Simulation summary

## (100) intermetallic Ti4Mo surface (I4/m, No. 87), film thickness 7.2 Å
DFT (r2SCAN) results
surface energy: 2.40 J/m2

## hafnium nickel carbide (Hf2NiC) (Cmcm, No. 63), (110) surface plane, film thickness 16.4 Å
DFT-LDA results
remark: doubtful: it includes the strain energy of another functional's geometry
surface energy: 2.92 J/m2

## cesium silver iridium chloride (Cs2AgIrCl6) (Fm-3m, No. 225), (110) surface plane, film thickness 10.7 Å
DFT (r2SCAN) results
surface energy: 0.29 J/m2

## (100) Ag3AsS4 surface (Pmn21, No. 31), film thickness 11.6 Å
MS0 results
remark: doubtful: it includes the strain energy of another functional's geometry
surface energy: 0.23 J/m2

## magnesium cobalt germanide (MgCo4Ge6) (I-42m, No. 121), (001) surface plane, film thickness 12.9 Å
DFT (r2SCAN) results
surface energy: 1.44 J/m2

## tantalum iron germanide (TaFeGe) (Pnma, No. 62), (010) surface plane, film thickness 7.6 Å
MACE-MPA-0 (machine-learned potential) results
surface energy: 2.19 J/m2

## scandium silver tin sulfide (Sc2Ag2SnS6) (C2/m, No. 12), (010) surface plane, film thickness 16.7 Å
r2SCAN+rVV10 results
surface energy: 1.07 J/m2

## chromium cobalt phosphide (CrCoP) (Pnma, No. 62), (010) surface plane, film thickness 3.5 Å
DFT (r2SCAN) results
remark: doubtful: it includes the strain energy of another functional's geometry
surface energy: 2.26 J/m2